Calculated properties

crystal & symmetry & method & average Bader volume of Al [Å^3] & average Bader volume of Sb [Å^3] & average Bader volume of O [Å^3] \\
\hline
Al2SbO6 & P42/mnm & r2SCAN & 3.2 & 8.7 & 12.3 \\